Simulation summary

crystal; symmetry; system; functional; remark; result
orthorhombic AlLuO3; Pnma; face: (0 0 1); a search for surface states (r²SCAN); may differ on a face or cut of like energy; "calculated energy range of the band gap covered by surface states 2.65 eV; calculated extent of occupied surface states into the band gap 0.21 eV; calculated in-gap extent of unoccupied surface states below the bulk CBM 2.43 eV"
CdInSbTe; R3m; (01-15) surface; r2SCAN; may be polar; surface energy per unit area 0.49 J/m2
wurtzite SiC; -; -; HSE06 with spin-orbit coupling; -; HSE06 lowest direct band gap minus fundamental band gap, both including spin–orbit coupling 1.94 eV
triclinic Ni3Fe4; P-1; (013) face; r2SCAN; -; E_vac − E_F 4.90 eV
UCl4F; I4/m; -; r²SCAN+rVV10; -; bulk modulus 16 GPa
tetragonal BiCaSe2F; P4/nmm; -; HSE06+D3; -; average volume per atom 22.7 Å³ per atom
monoclinic Be2Ge2SbP3; C2; -; r2SCAN; -; bulk modulus 80 GPa
rhombohedral CuPO3; R-3; -; r2SCAN; -; average volume per atom 15.4 Å³ per atom
orthorhombic Ta2TiB4; Immm; -; r2SCAN; -; "mass density 10.65 g/cm³; energy relative to competing phases 15 meV atom⁻¹; cohesive energy 7.45 eV per atom; DOS at E_F 0.18 per eV per atom"
monoclinic AlCdCuTe3; Cm; -; HSE06; -; "valence band complexity factor N_v*K* from HSE06 1.3; HSE06 hole effective mass along the lightest direction 0.18 m₀; HSE06-calculated hole mass m_h along the highest-mass direction 1.98 m₀; min[E_VB1(k) − E_VB2(k)] for the top two valence bands near the VBM (HSE06) 0.14 eV; assured N_v*K* for holes (HSE06) 1.3; assured DOS mass m_d* for holes from HSE06 0.46 m₀"
monoclinic HfSc5C4; C2/m; (100) face; RPBE; -; energy of oxygen adsorption with the revised Perdew–Burke–Ernzerhof (RPBE) functional -3.38 eV
orthorhombic PdNiSi2; Pmc2_1; -; r2SCAN; -; "modulus of rigidity 77 GPa; modulus of elasticity in tension 202 GPa"